* N dangling bond (backed by two Si) with O in place of the N near the interface of nitrided SiO2 on Si0.75Ge0.25(110) strained to Si, 0.2 Å from interface 2 on the Si₀.₇₅Ge₀.₂₅ side: hybrid DFT (HSE06) (remark: one site in one model; shallow levels aren't counted) thermodynamically stable charge state for all Fermi levels in the Si₀.₇₅Ge₀.₂₅ gap 0.00 e
* Si dangling bond (backed by two Ge and one O) with added O near the interface of HfO2/SiO2 on Si0.75Ge0.25(001) strained to Si, depth 0.4 Å in Si₀.₇₅Ge₀.₂₅, interface 4 = lower (001) Si₀.₇₅Ge₀.₂₅ face meeting SiO₂: TASK (remark: one site in one model; shallow levels aren't counted; a lower structure may be missing; the passivant also bonds to other atoms; includes a wider rearrangement of the stack) thermodynamically stable charge state for all Fermi levels in the Si₀.₇₅Ge₀.₂₅ gap -1 e